{"formula": "HfO2/SiO2 on Si(001) (model 2)", "case": "O atom (bonded to 2 Si at 1.60 to 1.68 Å with an angle of 146°; 3.0 Å from the defect's centre; 1.0 Å into the amorphous SiO2 from the Si/SiO2 interface at the channel's upper face) at a Si dangling bond (backed by three Si) (charge -1; 0.4 Å into the Si from the Si/SiO2 interface at the channel's upper face) in a stack", "xc": "HSE06", "remark": "one small model of the interface", "intrinsic-atomic-orbital (IAO) charge of O (ground state) [e]": -0.90}
{"formula": "SiO2 on 4H-SiC(11-20)", "case": "O atom (bonded to 2 Si at 1.61 Å with an angle of 144°; 4.6 Å from the defect's centre; 4.7 Å into the amorphous SiO2 from the interface) at an O vacancy (charge 0; 4.0 Å into the amorphous SiO2 from the interface) in a stack", "xc": "HSE06", "remark": "one small model of the interface", "intrinsic-atomic-orbital (IAO) charge of O (ground state) [e]": -0.93}
{"formula": "monoclinic-phase (001) HfO2 on top of a-SiO2", "case": "O atom (bonded to 3 Hf at 2.02 to 2.18 Å; 2.5 Å from the defect's centre; 3.2 Å into the monoclinic HfO2 from the interface) at an O vacancy (charge 0; 1.8 Å into the monoclinic HfO2 from the interface) in a stack", "xc": "HSE06", "remark": "one small model of the interface", "intrinsic-atomic-orbital (IAO) charge of O (ground state) [e]": -0.74}
{"formula": "Al2O3 on InGaZn4O7 (both amorphous)", "case": "O atom (bonded to 1 Si at 1.65 Å and 2 Zn at 2.05 to 2.09 Å; bonded to the added Si; 1.5 Å into the amorphous InGaZn4O7 from the interface) at Si on Zn's site with added H (charge +3; 2.3 Å into the amorphous InGaZn4O7 from the interface) in a stack", "xc": "HSE06", "remark": "one small model of the interface; includes a wider rearrangement of the stack", "intrinsic-atomic-orbital (IAO) charge of O (ground state) [e]": -1.09}
{"formula": "Si(001)–SiO2 interface model 3", "case": "O atom (bonded to 2 Si at 1.62 to 1.64 Å with an angle of 132°; 3.4 Å from the defect's centre; 1.6 Å into the Si from the interface) at a Si dangling bond (backed by three Si, a model of the Pb1 centre) (charge 0; spin moment 1 μB; 1.1 Å into the Si from the interface) in a stack", "xc": "HSE06", "remark": "one small model of the interface", "intrinsic-atomic-orbital (IAO) charge of O (ground state) [e]": -0.91}
{"formula": "SiO2 on InGaZnO4 (both amorphous)", "case": "O atom (bonded to 1 Si at 1.64 Å and 2 In at 2.07 to 2.15 Å; at the interface) in a stack", "xc": "HSE06", "remark": "one small model of the interface", "intrinsic-atomic-orbital (IAO) charge of O (ground state) [e]": -0.88}
{"formula": "HfO2/SiO2 dielectric stack on the (001) surface of Si0.75Ge0.25 constrained in plane to the Si lattice constant", "case": "O atom (bonded to 1 Si at 1.56 Å and 1 Hf at 2.01 Å with an angle of 126°; 0.1 Å into the amorphous HfO2 from the SiO2/HfO2 interface nearest the channel's upper face) in a stack", "xc": "HSE06", "remark": "one small model of the interface; the alloy is an ordered stand-in", "intrinsic-atomic-orbital (IAO) charge of O (ground state) [e]": -0.86}
{"formula": "Al2O3 on In3GaZn2O8 (both amorphous)", "case": "O atom (bonded to 2 Al at 1.73 to 1.74 Å with an angle of 138°; 4.9 Å from the defect's centre; 1.8 Å into the amorphous Al2O3 from the interface) at an O vacancy (charge +2; 2.8 Å into the amorphous In3GaZn2O8 from the interface) in a stack", "xc": "HSE06", "remark": "one small model of the interface; includes a wider rearrangement of the stack; atoms move off their sites", "intrinsic-atomic-orbital (IAO) charge of O (ground state) [e]": -0.97}
{"formula": "Y2O3 on SiO2 (both amorphous)", "case": "O atom (bonded to 2 Si at 1.63 to 1.71 Å and 1 Y at 2.41 Å; 1.2 Å into the amorphous SiO2 from the interface) in a stack", "xc": "HSE06", "remark": "one small model of the interface", "intrinsic-atomic-orbital (IAO) charge of O (ground state) [e]": -0.88}
{"formula": "amorphous Al2O3 on β-Ga2O3(-201)", "case": "O atom (bonded to 3 Ga at 1.82 to 1.90 Å; 1.1 Å into the β-Ga2O3 from the interface) in a stack", "xc": "HSE06", "remark": "one small model of the interface; the glass has partly ordered", "intrinsic-atomic-orbital (IAO) charge of O (ground state) [e]": -0.75}
{"formula": "ZrO2 on Al2O3 (both amorphous)", "case": "O atom (bonded to 3 Al at 1.73 to 2.00 Å; 4.0 Å from the defect's centre; 2.6 Å into the amorphous Al2O3 from the interface) at interstitial H (charge -1; 0.3 Å into the amorphous ZrO2 from the interface) in a stack", "xc": "HSE06", "remark": "one small model of the interface", "intrinsic-atomic-orbital (IAO) charge of O (ground state) [e]": -0.91}
{"formula": "Al2O3/SiO2 on Si(001)", "case": "O atom (bonded to 1 Si at 1.65 Å and 2 Al at 1.84 to 1.94 Å; 0.7 Å into the amorphous SiO2 from the SiO2/Al2O3 interface nearest the channel's upper face) in a stack", "xc": "HSE06", "remark": "one small model of the interface", "intrinsic-atomic-orbital (IAO) charge of O (ground state) [e]": -0.89}
{"formula": "Al0.25Ga0.75N(0001) with an overlayer of Al2O3", "case": "O atom (bonded to 3 Al at 1.71 to 1.87 Å; 2.9 Å from the defect's centre; 5.1 Å into the amorphous Al2O3 from the interface at the Ga face (0001) of Al0.25Ga0.75N) at an O vacancy (charge +2; 4.8 Å into the amorphous Al2O3 from the interface at the Ga face (0001) of Al0.25Ga0.75N) in a stack", "xc": "HSE06", "remark": "one small model of the interface; the glass has partly ordered; includes a wider rearrangement of the stack", "intrinsic-atomic-orbital (IAO) charge of O (ground state) [e]": -0.92}
{"formula": "SiO2/Si0.5Ge0.5(001) with the substrate at its relaxed lattice constant", "case": "O atom (bonded to 2 Si at 1.59 to 1.66 Å with an angle of 134°; 3.4 Å from the defect's centre; 1.5 Å into the amorphous SiO2 from the interface) at a Ge dangling bond (backed by two Si and one Ge) (charge -1; 0.3 Å into the Si0.5Ge0.5 from the interface) in a stack", "xc": "HSE06", "remark": "one small model of the interface; the alloy is an ordered stand-in", "intrinsic-atomic-orbital (IAO) charge of O (ground state) [e]": -0.92}
{"formula": "Al2O3 on SiO2 (both amorphous)", "case": "O atom (bonded to 1 Si at 1.60 Å and 1 Al at 1.76 Å with an angle of 143°; 1.4 Å into the amorphous SiO2 from the interface) in a stack", "xc": "HSE06", "remark": "one small model of the interface", "intrinsic-atomic-orbital (IAO) charge of O (ground state) [e]": -0.93}
{"formula": "amorphous Al2O3 on amorphous Si3N4", "case": "O atom (bonded to 4 Al at 1.80 to 1.98 Å; 2.4 Å into the amorphous Al2O3 from the interface) in a stack", "xc": "HSE06", "remark": "one small model of the interface", "intrinsic-atomic-orbital (IAO) charge of O (ground state) [e]": -0.86}
{"formula": "SiO2/strained-Si0.75Ge0.25(001) (in-plane lattice constant of Si)", "case": "O atom (bonded to 2 Si at 1.63 to 1.65 Å with an angle of 132°; 3.3 Å from the defect's centre; 1.8 Å into the amorphous SiO2 from the interface) at an O vacancy (charge 0; 0.3 Å into the Si0.75Ge0.25 from the interface) in a stack", "xc": "HSE06", "remark": "one small model of the interface; the alloy is an ordered stand-in", "intrinsic-atomic-orbital (IAO) charge of O (ground state) [e]": -0.91}
{"formula": "SiO2/GaN (polar faces)", "case": "O atom (bonded to 1 H at 0.98 Å, 1 Si at 1.68 Å and 1 Ga at 1.92 Å; bonded to the added H; 2.9 Å into the amorphous SiO2 from the interface at the N face (000-1) of GaN) at interstitial H (charge +1; 3.6 Å into the amorphous SiO2 from the interface at the N face (000-1) of GaN) in a stack", "xc": "HSE06", "remark": "one small model of the interface", "intrinsic-atomic-orbital (IAO) charge of O (ground state) [e]": -0.73}
{"formula": "Al2O3 on InGaZnO4 (both amorphous)", "case": "O atom (bonded to 3 Al at 1.73 to 1.93 Å; 2.2 Å from the defect's centre; 2.3 Å into the amorphous Al2O3 from the interface) at an O vacancy (charge +2; 0.4 Å into the amorphous Al2O3 from the interface) in a stack", "xc": "HSE06", "remark": "one small model of the interface; includes a wider rearrangement of the stack; atoms move off their sites", "intrinsic-atomic-orbital (IAO) charge of O (ground state) [e]": -0.89}
{"formula": "non-crystalline Al2O3 on top of a single MoS2 monolayer", "case": "O atom (bonded to 3 Al at 1.72 to 1.82 Å; 2.4 Å from the defect's centre; 2.6 Å into the amorphous Al2O3 from the interface) at an O dangling bond (backed by one Al) (charge -1; 1.3 Å into the amorphous Al2O3 from the interface) in a stack", "xc": "HSE06 on HSE06+D3(BJ) geometries", "remark": "one small model of the interface", "intrinsic-atomic-orbital (IAO) charge of O (ground state) [e]": -0.93}
{"formula": "La2O3 on SiO2 (both amorphous)", "case": "O atom (bonded to 2 Si at 1.63 to 1.68 Å and 1 La at 2.80 Å; 1.4 Å into the amorphous SiO2 from the interface) in a stack", "xc": "HSE06", "remark": "one small model of the interface", "intrinsic-atomic-orbital (IAO) charge of O (ground state) [e]": -0.90}
{"formula": "Al2O3 on In-terminated InAs(001)", "case": "O atom (bonded to 3 Al at 1.74 to 1.77 Å; 5.3 Å into the amorphous Al2O3 from the interface) in a stack", "xc": "HSE06", "remark": "one small model of the interface", "intrinsic-atomic-orbital (IAO) charge of O (ground state) [e]": -0.91}
{"formula": "monoclinic-phase (001) ZrO2 on top of a-SiO2", "case": "O atom (bonded to 1 Si at 1.62 Å and 2 Zr at 2.20 to 2.28 Å; at the interface) in a stack", "xc": "HSE06", "remark": "one small model of the interface", "intrinsic-atomic-orbital (IAO) charge of O (ground state) [e]": -0.89}
{"formula": "HfO2 on Al2O3 (both amorphous)", "case": "O atom (bonded to 2 Al at 1.81 to 1.84 Å and 1 Hf at 2.10 Å; 0.5 Å into the amorphous HfO2 from the interface) in a stack", "xc": "HSE06", "remark": "one small model of the interface", "intrinsic-atomic-orbital (IAO) charge of O (ground state) [e]": -0.86}
{"formula": "Hf0.5Zr0.5O2 on SiO2 (both amorphous)", "case": "O atom (bonded to 2 Si at 1.63 to 1.64 Å with an angle of 129°; 6.0 Å into the amorphous SiO2 from the interface) in a stack", "xc": "HSE06", "remark": "one small model of the interface", "intrinsic-atomic-orbital (IAO) charge of O (ground state) [e]": -0.93}
{"formula": "HfO2-on-germanium system with (001) substrate orientation", "case": "O atom (bonded to 3 Hf at 2.02 to 2.35 Å; 5.9 Å into the amorphous HfO2 from the interface) in a stack", "xc": "HSE06", "remark": "one small model of the interface", "intrinsic-atomic-orbital (IAO) charge of O (ground state) [e]": -0.77}
{"formula": "Al2O3-covered 4H-SiC(0001)", "case": "O atom (bonded to 1 Si at 1.67 Å and 3 Al at 1.94 to 2.19 Å; 0.8 Å into the amorphous Al2O3 from the interface at the Si face (0001) of 4H-SiC) in a stack", "xc": "HSE06", "remark": "one small model of the interface", "intrinsic-atomic-orbital (IAO) charge of O (ground state) [e]": -0.84}
{"formula": "Si4O5N2-on-silicon system with (001) substrate orientation", "case": "O atom (bonded to 2 Si at 1.63 Å with an angle of 154°; 4.5 Å into the amorphous Si4O5N2 from the interface) in a stack", "xc": "HSE06", "remark": "one small model of the interface", "intrinsic-atomic-orbital (IAO) charge of O (ground state) [e]": -0.92}
{"formula": "non-crystalline HfO2 on top of a single WSe2 monolayer", "case": "O atom (bonded to 2 Hf at 1.94 to 1.98 Å with an angle of 109°; 3.0 Å from the defect's centre; 1.2 Å into the amorphous HfO2 from the interface) at an O dangling bond (backed by one Hf) with F in place of the O (charge 0; 1.3 Å into the amorphous HfO2 from the interface) in a stack", "xc": "HSE06 on HSE06+D3(BJ) geometries", "remark": "one small model of the interface", "intrinsic-atomic-orbital (IAO) charge of O (ground state) [e]": -0.74}
{"formula": "La2O3 on HfO2 (both amorphous)", "case": "O atom (bonded to 3 Hf at 2.17 to 2.24 Å and 1 La at 2.50 Å; 0.8 Å into the amorphous HfO2 from the interface) in a stack", "xc": "HSE06", "remark": "one small model of the interface", "intrinsic-atomic-orbital (IAO) charge of O (ground state) [e]": -0.77}
{"formula": "HfO2 on InGaZnO4 (both amorphous)", "case": "O atom (bonded to 3 In at 2.07 to 2.18 Å; 2.2 Å from the defect's centre; 4.3 Å into the amorphous InGaZnO4 from the interface) at an O vacancy (charge +2; 5.2 Å into the amorphous InGaZnO4 from the interface) in a stack", "xc": "HSE06", "remark": "one small model of the interface; includes a wider rearrangement of the stack; atoms move off their sites", "intrinsic-atomic-orbital (IAO) charge of O (ground state) [e]": -0.83}
{"formula": "a-Al2O3/ZnO(11-20) heterostructure", "case": "O atom (bonded to 3 Zn at 1.88 to 1.91 Å; 0.8 Å into the ZnO from the interface) in a stack", "xc": "HSE06", "remark": "one small model of the interface", "intrinsic-atomic-orbital (IAO) charge of O (ground state) [e]": -1.40}